FeTi<sub>2</sub>Si<sub>2</sub> (010) (space group C2/m, no. 12), slab thickness = 5.6 Å; r2SCAN meta-GGA (remark: doubtful: the cells may be in different spin or electronic states, so their differences needn't come from the stated change); surface energy: 2.42 J/m²